Computed values

PBEsol run on Ge in Fd-3m, ordered alloy with Be on 1 of 16 Ge sites, neutral Ge15Be cell of symmetry R3m finished: mean lattice constant a (of the host's cell) = 5.610 Å
RPBE run on InP in F4̄3m, ordered substitutional alloy with B occupying 1/8 of the In sites, neutral In7BP8 cell of symmetry F-43m finished: mean lattice constant a (of the host's cell) = 5.847 Å